Ni5 Rh1 Se8 (space group F-43m) by r2SCAN meta-GGA -> TC 41 K